{"compound": "4H-SiC", "space_group": "P63mc", "system": "Mo on Si's site, 4H polytype, charge +1, spin 1/2, on the quasi-cubic site of Si, about Cs symmetry, nucleus: Mo with 4 C at 1.97 to 2.01 Å, part of the defect and with the most spin", "method": "HSE", "remark": "not checked against measurements", "eQV_zz/h for ⁹⁵Mo [MHz]": -5.31, "η_EFG": 0.34}
{"compound": "monoclinic ZrO2", "space_group": "P21/c, monoclinic", "system": "Mo-for-Zr substitution (Mo_Zr), charge 0, spin 1, about C1 symmetry, nucleus: Mo with 7 O at 2.02 to 2.21 Å, part of the defect and with the most spin", "method": "r2SCAN on HSE06 geometries", "remark": "not checked against measurements", "eQV_zz/h for ⁹⁵Mo [MHz]": -3.82}
{"compound": "rutile SnO2", "space_group": "P42/mnm", "system": "Mo on Sn's site, charge 0, spin 1, about C2h symmetry, nucleus: Mo with 6 O at 2.01 to 2.06 Å, part of the defect and with the most spin", "method": "DD-PBE0 on HSE06 geometries", "remark": "not checked against measurements", "eQV_zz/h for ⁹⁵Mo [MHz]": 9.15}